Calculated properties

Formula  Case  Theory  Remark  ΔE_seg from a substitutional site in bulk TiSi2 (negative = attractive) [eV]
TiSi2 (Strukturbericht C54), (113) twin boundary, Sb on Si site  substituting on the most open Si site, one solute atom per 0.72 nm², with a the shortest axis and c the longest  r2SCAN  not checked against measurements  -0.84